When a vacancy on the Ga site near the interface of SiO2 and GaN (1-100) (depth 6.3 Å in GaN from interface 1, 4 N nearest neighbours) is calculated with DFT (r2SCAN) (remark: one site in one model; a broken-symmetry spin state; the same calculation in HSE06 missed its lab check), the effective U for charge state 0 is 0.94 eV.